Within HSE06, AgCuTi4Zr2N2 (I4/mmm, No. 139) (remark: doubtful: the cell and its end members may not have kept one structure) is found to have a ΔH_mix relative to ZrTi2AgN (P4/mmm) and ZrTi2CuN (P4/mmm) of 3.747 meV/atom.